Calculated properties

r2SCAN, with faces that a learned potential relaxed and DFT didn't run on trigonal bismuth phosphate finished: E_f (5 nm NP, from slabs relaxed by MLIP, not DFT) = -1.993 eV atom⁻¹
r2SCAN, with faces that a learned potential relaxed and DFT didn't run on CaMnC (space group P4/mmm) finished: E_f (5 nm NP, from slabs relaxed by MLIP, not DFT) = 0.224 eV atom⁻¹
r2SCAN, with faces that a learned potential relaxed and DFT didn't run on Ba3Tb2O6 (space group P42/mnm) finished: E_f (5 nm NP, from slabs relaxed by MLIP, not DFT) = -3.102 eV atom⁻¹
r2SCAN, with faces that a learned potential relaxed and DFT didn't run on Sr5BiP2F (space group I4/mcm), face: (0 0 1) finished: E_f (5 nm NP, from slabs relaxed by MLIP, not DFT) = -1.635 eV atom⁻¹
r2SCAN, with faces that a learned potential relaxed and DFT didn't run on CaCo2Si2 (space group I4/mmm), face: (0 0 1) finished: E_f (5 nm NP, from slabs relaxed by MLIP, not DFT) = -0.333 eV atom⁻¹
r2SCAN+rVV10, with faces that a learned potential relaxed and DFT didn't run on Cs2SnTe3 (space group Cmce) finished: E_f (5 nm NP, from slabs relaxed by MLIP, not DFT) = -0.782 eV atom⁻¹
r2SCAN, with faces that a learned potential relaxed and DFT didn't run on K2ZnB2O5 (space group C2/c) finished: E_f (5 nm NP, from slabs relaxed by MLIP, not DFT) = -2.226 eV atom⁻¹
r2SCAN+rVV10, with faces that a learned potential relaxed and DFT didn't run on CsY3Hf2O9 (space group R-3m) finished: E_f (5 nm NP, from slabs relaxed by MLIP, not DFT) = -3.523 eV atom⁻¹
PBEsol, with faces that a learned potential relaxed and DFT didn't run on HgIn2SnP4 (space group P-42m) finished: E_f (5 nm NP, from slabs relaxed by MLIP, not DFT) = 0.080 eV atom⁻¹
r2SCAN, with faces that a learned potential relaxed and DFT didn't run on CuAlP4 (space group P21/c) finished: E_f (5 nm NP, from slabs relaxed by MLIP, not DFT) = -0.157 eV atom⁻¹
r2SCAN, with faces that a learned potential relaxed and DFT didn't run on CsLa2Ni4As4O2 (space group I4/mmm) finished: E_f (5 nm NP, from slabs relaxed by MLIP, not DFT) = -1.309 eV atom⁻¹
r2SCAN+rVV10, with faces that a learned potential relaxed and DFT didn't run on Tl3BaV5O15 (space group P-1) finished: E_f (5 nm NP, from slabs relaxed by MLIP, not DFT) = -2.321 eV atom⁻¹